First-principles data

* monoclinic NaICl<sub>2</sub> (space group No. 15), +2% biaxial strain parallel to (001): MACE-MPA-0 (machine-learned potential) volume 34.2 Å³ per atom
* rhombohedral Ti<sub>2</sub>CO (space group No. 160): revTPSS density of states within about 0.2 eV of the Fermi level 0.212 states/eV per atom, mean Fermi velocity 2.849 10⁵ m/s
* monoclinic PbSi<sub>3</sub>C<sub>3</sub>Sn (space group No. 6): PET-OMAD-S (machine-learned potential) (remark: doubtful: it relaxed to a cell whose proportions differ from the given one's by over 8%) shear modulus (Hill average) 65.64 GPa, Young's modulus (Hill average) 165.2 GPa, Poisson's ratio (Hill average) 0.258, longitudinal speed of sound in a polycrystal 5.728 km/s, transverse speed of sound in a polycrystal 3.271 km/s, elastic Debye temperature 437.9 K
* Mo2SSeTe2 (space group R3m): r2SCAN+rVV10 lowest optical phonon at the zone centre (negative if imaginary) 25.92 cm⁻¹